crystal	symmetry	functional	result
RbCoO6Cl	No. 149	PBEsol	largest spin moment on one atom 0.597 μB
CoNiAlSi2	No. 6	SevenNet-0 (machine-learned potential)	shear modulus (Hill average) 32.62 GPa; Young's modulus (Hill average) 90.60 GPa; highest zone-centre vibration of the computed cell 381.0 cm⁻¹; energy relative to the P2/c order -0.006 meV/atom; Poisson's ratio (Hill average) 0.389; longitudinal speed of sound in a polycrystal 5.839 km/s